Simulation summary

exchange reaction YCl3(g) + AlH3(g) → YHCl2(g) + AlH2Cl(g) | ωB97X-D3(BJ) | bond length r(Y–Cl) (reactant 1, reacting bond) 2.43 Å | first-reactant Mayer bond order for the Y–Cl bond that undergoes reaction 1.02 | Hirshfeld partial charge on the Y atom of the first reactant 0.87 e | R_Al–H (reacting bond in reactant 2) 1.59 Å | Al–H Mayer bond order in the second reactant (reacting bond) 0.95 | Hirshfeld charge at the Al center of the second reactant 0.49 e
the gas-phase insertion YCl3 + SiH2 → Y(SiH2Cl)Cl2 | ωB97X-D3(BJ) (remark: the bond is only partly broken in the product) | Y···Cl separation in the product after cleavage of this bond 2.62 Å | Mayer bond order between the formerly bonded Y and Cl atoms in the product 0.53 | length of the new yttrium–silicon bond in the reaction product 2.79 Å | Mayer bond order of the new Y-Si bond in the product 0.64 | length of the new silicon–chlorine bond in the reaction product 2.27 Å | Mayer bond order of the new Si-Cl bond in the product 0.70
the gas-phase ligand exchange YCl3 + Si2H6 → YHCl2 + SiH3SiH2Cl | ωB97X-D3(BJ) | bond length r(Y–Cl) (reactant 1, reacting bond) 2.43 Å | first-reactant Mayer bond order for the Y–Cl bond that undergoes reaction 1.02 | Hirshfeld partial charge on the Y atom of the first reactant 0.87 e | R_Si–H (reacting bond in reactant 2) 1.49 Å | Si–H Mayer bond order in the second reactant (reacting bond) 0.95 | net atomic charge of the reacting Si in reactant 2 by Hirshfeld partitioning 0.2 e
gaseous YCl2(NHtBu) | PBE0-D3(BJ) | d(Y-Cl), centre to ligand 2.462 Å | d(Y-N), centre to ligand 2.097 Å | IAO charge on the central Y 1.29 e | q_Bader(Y), central atom 2.13 e
gaseous YCl3(thf), thf: tetrahydrofuran | PBE0-D3(BJ) | d(Y-Cl), centre to ligand 2.465 Å | d(Y-O), centre to ligand 2.267 Å | IAO charge on the central Y 1.22 e | q_Bader(Y), central atom 2.16 e